DFT results

Calculations on Al3Cu2Ni2(11-20) surface (R3m) (5.4 Å film) with AM05 yield an average DOS within approximately ±0.2 eV of the Fermi level of 0.646 states/eV per atom.